First-principles data

| crystal | symmetry | case | theory | remark | electron mobility in the photodiode [cm²/Vs] | hole mobility in the photodiode [cm²/Vs] |
|---|---|---|---|---|---|---|
| Ba3SrO4 | I4/mmm | wavelength: 248, thickness: 2000, diameter: 80, bias: 5, gap: HSE06, bands: semilocal | AMSET (on r²SCAN's bands) | - | 21.8 | 5.8 |
| rock-salt CaO | - | wavelength: 157, thickness: 2000, diameter: 50, bias: 3, gap: G0W0, bands: semilocal | AMSET (on r²SCAN's bands) | - | 64.2 | 16.4 |
| Cd2GeSiAs4 | I-4, no. 82 | wavelength: 850, thickness: 800, diameter: 10, bias: 2.8, gap: HSE06, bands: hse06 | AMSET (on HSE06's bands) | - | 3758.0 | 470.0 |
| Hf2ZrO3N2 | Cmcm, no. 63 | wavelength: 248, thickness: 2000, diameter: 50, bias: 3, gap: HSE06, bands: semilocal | AMSET (on r²SCAN's bands) | - | 61.7 | 45.4 |
| orthorhombic LaGaO3 | Pnma, no. 62 | wavelength: 193, thickness: 2000, diameter: 50, bias: 3, gap: HSE06, bands: hse06 | AMSET (on HSE06's bands) | - | 80.4 | 7.4 |
| calcium-ferrite-type CaGa2O4 | Pnma | wavelength: 193, thickness: 2000, diameter: 80, bias: 5, gap: HSE06, bands: semilocal | AMSET (on r²SCAN's bands) | - | 216.3 | 7.3 |
| ZrW2O8 | P-3m1, no. 164 | wavelength: 193, thickness: 1200, diameter: 40, bias: 3, gap: HSE06, bands: semilocal | AMSET (on r²SCAN's bands) | - | 34.5 | 3.8 |
| K2NiF4-type Ba2SnO4 | - | wavelength: 248, thickness: 2000, diameter: 50, bias: 3, gap: HSE06, bands: semilocal, shift: 0.19 | AMSET (on r²SCAN's bands) | with an input set by hand | 51.4 | 3.7 |
| Ga5P3Se3 | Pmm2, no. 25 | wavelength: 430, thickness: 400, diameter: 20, bias: 0.8, gap: HSE06, bands: semilocal | AMSET (on r²SCAN's bands) | - | 331.6 | 38.0 |
| MgGa2Te4 | Pc | wavelength: 430, thickness: 400, diameter: 20, bias: 0.8, gap: HSE06, bands: semilocal | AMSET (on r²SCAN's bands) | - | 49.5 | 48.0 |
| MgSn2O5 | P-1, no. 2 | wavelength: 266, thickness: 1000, diameter: 30, bias: 2, gap: HSE06, bands: semilocal | AMSET (on r²SCAN's bands) | - | 165.8 | 2.9 |
| chalcopyrite CuAlS2 | I-42d | wavelength: 355, thickness: 2000, diameter: 80, bias: 5, gap: HSE06, bands: semilocal | AMSET (on r²SCAN's bands) | - | 259.9 | 32.7 |
| MgGeAs2 | I-42d | wavelength: 670, thickness: 2500, diameter: 30, bias: 5, gap: HSE06, bands: semilocal, shift: 0.11 | AMSET (on r²SCAN's bands) | with an input set by hand | 2227.1 | 388.7 |
| PbBi2S4 | R-3m | wavelength: 800, thickness: 800, diameter: 10, bias: 2.8, gap: HSE06, bands: hse06 | AMSET (on HSE06's bands) | - | 130.5 | 39.2 |
| Na3WSb3Te2O18 | P321, no. 150 | wavelength: 248, thickness: 2000, diameter: 80, bias: 5, gap: HSE06, bands: semilocal | AMSET (on r²SCAN's bands) | - | 16.3 | 1.8 |
| CsGa5Sb6 | Pnn2, no. 34 | wavelength: 670, thickness: 2000, diameter: 20, bias: 3, gap: HSE06, bands: semilocal | AMSET (on r²SCAN's bands) | - | 143.7 | 45.2 |
| Cd4SeS3 | R3m | wavelength: 405, thickness: 500, diameter: 20, bias: 1.2, gap: HSE06, bands: semilocal | AMSET (on r²SCAN's bands) | - | 320.4 | 32.5 |
| CaSnWO6 | P312 | wavelength: 193, thickness: 2000, diameter: 80, bias: 5, gap: HSE06, bands: semilocal | AMSET (on r²SCAN's bands) | - | 16.9 | 1.3 |
| ZnGaAsS | Pmm2, no. 25 | wavelength: 530, thickness: 600, diameter: 10, bias: 0.5, gap: HSE06, bands: semilocal | AMSET (on r²SCAN's bands) | - | 860.2 | 252.1 |
| ZrTaN3 | R-3, no. 148 | wavelength: 355, thickness: 2000, diameter: 80, bias: 5, gap: HSE06, bands: semilocal, electron mobility: 31.5, hole mobility: 14.5 | a device simulation on DFT inputs | with an input set by hand | 31.5 | 14.5 |
| MgGe4S2 | R-3m, no. 166 | wavelength: 850, thickness: 1500, diameter: 30, bias: 3, gap: HSE06, bands: hse06, shift: 0.22 | AMSET (on HSE06's bands) | with an input set by hand | 1282.9 | 554.0 |
| CaGa2Si2As2 | R-3m, no. 166 | - | AMSET (on HSE06's bands) | - | 175.8 | 630.5 |
| CdSiSb2 | I-42d, no. 122 | wavelength: 850, thickness: 800, diameter: 10, bias: 2.8, gap: HSE06, bands: hse06 | AMSET (on HSE06's bands) | - | 7828.8 | 953.0 |
| MgInAlO4 | P2/m | wavelength: 213, thickness: 1000, diameter: 30, bias: 2, gap: HSE06, bands: semilocal | AMSET (on r²SCAN's bands) | - | 182.1 | 12.1 |